DFT results

NbCu (I4₁/amd) | PET-MAD-S 1.6 (machine-learned potential) | wavenumber of the lowest-lying optical phonon at the Brillouin zone centre (negative if imaginary): 74.31 cm-1